Simulation summary

With HISS, we obtain for an ordinary near-interface As–As bond in Al2O3/GaAs(001) (As-terminated substrate) (1.0 Å into the GaAs from interface 1, the upper As-terminated (001) face of GaAs against Al2O3, total charge 0, reaction: As-As + NH3 → As-NH2 + H-As) (remark: one path at one site in one model; the products have a lower arrangement; not checked against measurements) a formation energy of the final state from the neutral site and gas-phase NH3 of 1.52 eV.
With HISS, we obtain for a regular Si-Si bond site near the interface in model 2 of the SiO2/Si(001) stack (1.9 Å into the Si from interface 1, total charge 0, reaction: Si-Si + NH3 → Si-NH2 + H-Si) (remark: one path at one site in one model; an end point may not be fully relaxed; not checked against measurements) a formation energy of the final state from the neutral site and gas-phase NH3 of 0.08 eV.